SevenNet-l3i5 (machine-learned potential) run on PbSnSi2Ge4 (Pm, monoclinic) finished: energy of formation = 0.10 eV per atom